| formula | symmetry | theory | calculated smallest direct gap [eV] |
|---|---|---|---|
| InGaAlN$_{3}$ | Cmc2$_{1}$ | PBE | 1.454 |